DFT results

We ran r²SCAN on Au4 Ca2 In1 Zn3 (No. 115) and found that its 450 nm reflectance is 71 %, its 550 nm reflectance is 76 %, its 633 nm reflectance is 80 % and its 650 nm reflectance is 79 %. We ran r²SCAN on Ag2Au3Zn6 (Cmmm) and found that its 450 nm reflectance is 69 %, its 550 nm reflectance is 74 %, its 633 nm reflectance is 76 % and its 650 nm reflectance is 76 %.